Task: estimate the DD-PBE0 on HSE06 geometries result for a vacancy of Al in α-Al2O3 (R-3c) (charge -2, spin 1/2, about C1 symmetry, nucleus: Al with 6 O at 1.83 to 1.95 Å, 1.87 Å from the atom with the most spin) (remark: the isotropic part lacks core polarization).
Answer: isotropic ²⁷Al hyperfine coupling a -24.6 MHz and axial ²⁷Al hyperfine coupling b (A∥ = a + 2b) 1.31 MHz